Mo1 Nb2 Se4 Te2 (space group P3m1) by vdW-DF (remark: doubtful: it includes the strain energy of another functional's geometry) => ΔE_f -0.61 eV per atom
Zn2LuSbO6 (space group C2/m) by HSE06 => computed direct band gap 3.535 eV, 50th-percentile optical transition energy 10.76 eV
cobalt diselenide (space group C2/m), at 6 GPa by PBEsol+DMFT => highest long-lived on-site d-electron moment in the paramagnetic (PM) phase 0.201 μB, maximum short-time (τ = 0) d-shell moment 1.372 μB, quasiparticle mass enhancement factor m*/m_b 1.310
Mg1 O3 Zn2 (space group P3m1), -1.2% uniaxial strain along [11-20] by r²SCAN+D3(BJ) => volume per atom 11.6 Å³/atom
CaLaPt2Ni6B2 (space group P6/mmm), -2% biaxial strain in the (0001) plane by r2SCAN => strain along the (0001) plane normal 1.366 %
La1 O12 Sb2 Sn2 Y1 (space group P31m), +1.5% biaxial strain in the (0001) plane by PBEsol => computed direct band gap 1.967 eV
Sr2UZnO6 (space group Fm-3m) by PBEsol+U => computed bandgap 3.00 eV
In1 Pd4 Sc2 Zn1 (space group C2/m), R-3m order by r2SCAN => a-axis lattice constant 7.858 Å, b 4.550 Å, cell length c 7.913 Å, ρ_calc 8.650 g/cc, average distance from each atom to its closest neighbor 2.720 Å
WIr3Ni4 (space group I4/mmm) by MACE-MPA-0 (machine-learned potential) => volume per atom 13.0 Å³/atom
As2 Au1 Na5 (space group R-3m) by PBEsol => ρ_calc 4.137 g/cc, average distance from each atom to its closest neighbor 2.826 Å, a-axis lattice constant 5.027 Å, cell length c 25.40 Å, average distance from the Na site to its first coordination shell 3.273 Å
Ba1 Cu2 O2 (space group I41/amd), -1% uniaxial strain along [100] by PBEsol => hole effective mass (harmonic mean over directions) 0.852 m0, strain energy per atom 0.485 meV/atom, uniaxial stress (tension positive) -0.811 GPa
La2 S1 Te2 (space group R-3m), +3% biaxial strain in the (0001) plane by LDA => hole effective mass (harmonic mean over directions) 1.533 m0
Ba1 Ga6 Pd1 (space group P4/mmm), -1% biaxial strain in the (001) plane by PBEsol (remark: doubtful) => density of states within about 0.2 eV of the Fermi energy 0.315 states/eV per atom
zincblende magnesium selenide (space group F-43m), +2.25% shear strain between [001] and [110] by HSE06 => average distance from each atom to its closest neighbor 2.571 Å, shortest Mg–neighbor distance in the first coordination shell 2.571 Å, maximum first-shell Mg–neighbour separation r_max 2.585 Å
Cr2 Nb1 S1 Se5 (space group Cm), +1% uniaxial strain along [010] by rev-vdW-DF2 => net spin moment 0.55 μ_B/atom
V2MoO8 (space group Cmm2), +1.5% uniaxial strain along [100], other dimensions held by PBEsol => hole effective mass (harmonic mean over directions) 1.980 m0, strain energy per atom 2.361 meV/atom, uniaxial stress (tension positive) 4.218 GPa
C1 Ca6 Mg2 N1 (space group P4/mmm), at 2 GPa by LDA => density of states within about 0.2 eV of the Fermi energy 0.901 states/eV per atom
Cr1 Mn3 Te8 (space group R-3m) by rev-vdW-DF2 => a-axis lattice constant 7.513 Å, cell length c 18.95 Å, ρ_calc 6.654 g/cc, average distance from each atom to its closest neighbor 2.669 Å
CuPt-ordered Ga2PAs, at 2 GPa by GW (G0W0 from PBE) => computed bandgap 1.86 eV [measured: GaP0.5As0.5 (alloy, F-43m) at ambient pressure: band gap = 2.05 eV]
wurtzite cadmium(II) selenide (space group P63mc), -2.4% uniaxial strain along [1-100] by r2SCAN => computed bandgap 1.03 eV [measured: unstrained CdSe (wurtzite, P63mc): band gap = 1.73 eV (at Γ)]
Ni3In2Te2 (space group C2/m) by r2SCAN => volume per atom 19.4 Å³/atom
N1 W3 (space group P6322), at 12 GPa by vdW-DF3-opt2 => density of states within about 0.2 eV of the Fermi energy 0.530 states/eV per atom
Fe6Cu3PdNi2 (space group P4/mmm) by r2SCAN => density of states within about 0.4 eV of the Fermi energy 0.631 states/eV per atom, degree of spin polarisation around E_F -55.29 %, maximum site-projected spin moment 3.046 μB
C3 Fe6 N2 (space group R-3m) by r2SCAN => volume per atom 9.1 Å³/atom